First-principles data

Cu2CdGeTe4 (I-42m) by r2SCAN → volume 28.7 Å³ per atom